r2SCAN on HSE06 geometries predicts that the point defect Mg<sub>Al</sub> in θ-alumina (charge +1, spin 1, on the Al site with 6 O at a mean 1.93 Å, about Cs symmetry, nucleus: O with 3 Al at 1.77 to 1.87 Å, 2.62 Å from the atom with the most spin, mean of 2 alike) (remark: in a test radical the isotropic part was over 25% off the all-electron value) has a ¹⁷O A<sub>iso</sub> of -6.89 MHz and an A<sub>dip</sub>(¹⁷O) (A∥ = A<sub>iso</sub> + 2A_dip) of -6.54 MHz.

PBEsol on HSE06 geometries gives the Si<sub>Zr</sub>–Si<sub>Zr</sub> center in monoclinic zirconia (P2<sub>1</sub>/c, monoclinic) (charge +1, spin 1/2, about C1 symmetry, nucleus: O with 2 Si at 1.66 to 1.88 Å and 1 Zr at 2.37 Å, 4.26 Å from the atom with the most spin) a ¹⁷O A<sub>iso</sub> of -2.04 MHz, an A<sub>dip</sub>(¹⁷O) (A∥ = A<sub>iso</sub> + 2A_dip) of -5.89 MHz and an integrated spin magnetization in the atom's Voronoi volume of 0.035 electrons.

PBEsol on HSE06 geometries gives La on Hf's site next to La on Hf's site in monoclinic HfO2 (P21/c) (charge -1, spin 1/2, about C1 symmetry, nucleus: O with 2 Hf at 2.15 to 2.16 Å and 1 La at 2.54 Å, with the most spin) (remark: this charge is never the stable one) a ¹⁷O A<sub>iso</sub> of -24.2 MHz, an A<sub>dip</sub>(¹⁷O) (A∥ = A<sub>iso</sub> + 2A_dip) of -85.2 MHz, an oxygen-17 quadrupole coupling constant (QCC) of -9.24 MHz and an integrated spin magnetization in the atom's Voronoi volume of 0.574 electrons.